DFT results

Compound; Space group; System; Method; Remark; Result
CuIn3La3Rh2; P-62m, hexagonal; (10-10) facet, 19.5 Å slab; HSE; -; density of states within about 0.2 eV of the Fermi level 0.481 states/eV per atom
GeI2; R-3m; neutral I interstitial, 36-atom cell; r²SCAN+rVV10; -; "net spin moment of the cell 1 μB; largest spin moment on one atom 0.418 μB"
GeSc5Se5; P-1, triclinic; V_Se (q = 0) (site 1 of 3), 33 atoms per supercell; r²SCAN; -; density of states within about 0.4 eV of the Fermi level 0.388 states/eV per atom
Ge2S3Sn4Te3; Pm, monoclinic; H_i (q = 0), 24 atoms per supercell; HSE; -; "theoretical widest gap near the Fermi level 0.453 eV; theoretical gap between filled and empty levels 0.000 eV"
CuInTe2; I-42d; Co substituting for Cu, 1 in 8; GGA-PBEsol; doubtful: the moment doesn't fit the electron count, so bands are partly filled on this k-mesh; "net spin moment of the cell 1.532 μB; largest spin moment on one atom 1.340 μB"
rhombohedral FNdO; -; (0001) facet, 6.5 Å slab; r²SCAN+SOC; doubtful: it includes the strain energy of another functional's geometry; surface energy 0.91 J/m2
BaCa4Sr8; I4/m, tetragonal; (1 0 0) facet, 7.4 Å slab; optB88-vdW; doubtful: it includes the strain energy of another functional's geometry; surface energy 0.47 J/m2
Al3Ge2Mg3Pt; P-62m, hexagonal; (10-10) facet, 11.7 Å slab; r²SCAN; -; "mean distance to the nearest neighbour 2.608 Å; distance between the film's outermost nuclei 10.24 Å; shortest distance between two atoms 2.506 Å"